{"compound": "InGaAl2O6", "space_group": "R3, rhombohedral", "method": "SCAN", "hole effective mass (harmonic mean over directions) [m_0]": 1.820}
{"compound": "Al4As3P", "space_group": "P-43m, cubic", "method": "B3LYP", "calculated energy gap [eV]": 2.9}
{"compound": "AgAlSSe", "space_group": "R3m, rhombohedral", "system": "(0001) biaxial strain, ε∥ = +3%, ε⊥ = 0", "method": "PBE", "mean distance to the closest neighbouring atom [Å]": 2.368, "distance from sulfur to the closest atom in its first coordination shell [Å]": 2.182, "maximum first-shell bond length around sulfur [Å]": 2.182}
{"compound": "Ca2TiNbO6", "space_group": "P4/mmm, tetragonal", "method": "MACE-MPA-0 (machine-learned potential)", "remark": "without LO-TO splitting", "maximum zone-center phonon frequency (no LO-TO splitting) [cm-1]": 611}
{"compound": "K3ScCl6", "space_group": "Fm-3m", "method": "LDA", "remark": "doubtful: it includes the strain energy of another functional's geometry", "ΔHf [eV atom⁻¹]": -2.3}
{"compound": "FeBr2", "system": "ultrathin sheet, biaxial in-plane strain ε = +2%", "method": "LDA", "D(E) averaged from about 0.2 eV below to about 0.2 eV above EF [states/eV per atom]": 1.319, "electron spin polarization in an energy window around EF [%]": -100, "largest local magnetic moment (spin contribution) [μ_B]": 3.326}
{"compound": "Ho4Ni13B4", "space_group": "Cmmm, orthorhombic", "method": "PBE", "unit cell dimension a [Å]": 11.91, "unit-cell parameter b [Å]": 12.11, "lattice parameter c [Å]": 3.871}
{"compound": "cubic RuO4", "system": "at p = 2 GPa", "method": "r²SCAN+D3(BJ)", "atomic volume [Å^3/atom]": 13}
{"compound": "ZrSe2", "system": "ultrathin sheet", "method": "LDA", "calculated energy gap [eV]": 0.3}
{"compound": "NaLiTa2O6", "space_group": "R32, rhombohedral", "method": "PBEsol", "atomic volume [Å^3/atom]": 11}
{"compound": "Tl2ZnTiS4", "space_group": "C2/m", "method": "PBE", "unit cell dimension a [Å]": 14.87, "unit-cell parameter b [Å]": 3.607, "lattice parameter c [Å]": 6.685, "crystallographic density Dx [g/cm^3]": 6.069, "mean distance to the closest neighbouring atom [Å]": 2.588, "angle between the a and c axes of the conventional cell [degrees]": 97.08}
{"compound": "Cd7SSe2Te4", "space_group": "Cm, monoclinic", "method": "SevenNet-0 (machine-learned potential)", "remark": "without LO-TO splitting", "maximum zone-center phonon frequency (no LO-TO splitting) [cm-1]": 228}